Calculated properties

Li4GeS3O (space group Cmc21) by vdW-DF (remark: doubtful: the cell and its end members may not have kept one structure) => formation energy referenced to the Cmcm phases of Li4GeO4 and Li4GeS4 56.31 meV atom⁻¹
monoclinic Li8Ge2SO7 (space group #6) by vdW-DF => formation energy referenced to the Cmcm phases of Li4GeO4 and Li4GeS4 47.91 meV atom⁻¹
orthorhombic Li4GeS2O2 (space group #63) by vdW-DF (remark: doubtful: the cell and its end members may not have kept one structure) => formation energy referenced to the Cmcm phases of Li4GeO4 and Li4GeS4 86.74 meV atom⁻¹